First-principles data

* NiCu<sub>2</sub>SiO<sub>4</sub> (#10), -0.8% uniaxial strain along [001]: MACE-MPA-0 (machine-learned potential) volume per atom 10.5 Å³ per atom
* CdSc2SeTe3 (P1): vdW-DF2 lowest Γ-point phonon frequency excluding acoustic modes (imaginary reported as negative) 39.82 cm-1